Simulation summary

1. TiO$_2$:P (rutile, 4 P_Ti and 1 V_Ti in 12 formula units), lowest arrangement found, stress-free, space group C2, the ideal rutile cell's axes a ≤ b: PBEsol on r2SCAN+rVV10 geometries (remark: not checked against measurements; the rutile cell is partly reconstructed) mean Born effective charge of P along a 4.74 e, mean Born effective charge of P along b 4.88 e, mean Born effective charge of P along c 4.66 e, mean Born effective charge of Ti along a 5.60 e, mean Born effective charge of Ti along b 5.96 e, mean Born effective charge of Ti along c 5.57 e